Crystal  Symmetry  Theory  Result
LaPt2Zn4  P42/mnm, No. 136  WC  density of states within about 0.4 eV of the Fermi level 0.381 states/eV per atom
CaMgP  I4/mmm  MACE-MPA-0 (machine-learned potential)  shear modulus (Hill average) 40.23 GPa; Young's modulus (Hill average) 95.82 GPa; elastic constant C11 97.62 GPa; elastic constant C12 35.34 GPa; elastic constant C13 21.16 GPa; elastic constant C33 114.4 GPa